Hf3NbFe8 in R3m by r²SCAN → saturation magnetic polarisation Js 1.01 T, Fermi-level spin polarization 0.0 %
spinel Li2ZnMn3O8 by r2SCAN+U → saturation magnetic polarisation Js 0.77 T [measured: LiZn0.5Mn1.5O4 (alloy, spinel): saturation moment per atom 0.606 μB (4.2 K)]
Hg1 O12 Pu3 Rb2 in P-1 by r2SCAN+U → saturation magnetic polarisation Js 0.074 T
TiNi2Pt8 in C2/m by r²SCAN → saturation magnetic polarisation Js 0.20 T, Fermi-level spin polarization -30 %
Co2 Fe1 Ni1 in I-4m2 by r²SCAN → saturation magnetic polarisation Js 1.87 T, Fermi-level spin polarization -60 %
Mn2TiAl in Fm-3m by r²SCAN → saturation magnetic polarisation Js 0.71 T, Fermi-level spin polarization 18 %
Bi1 Ca1 O6 Sr2 in C2/m by r²SCAN → saturation magnetic polarisation Js 0.076 T, Fermi-level spin polarization -99 %
Ba1 Co1 Na2 O8 V2 in P-3 by r2SCAN+U → saturation magnetic polarisation Js 0.19 T